First-principles data

palladium (100) with layers of MgO, NiO and MgO (bottom to top) at −1% strain by PBE → Φ 3.45 eV, E_ordering 126 meV, ideal work of separation 1.11 J/m^2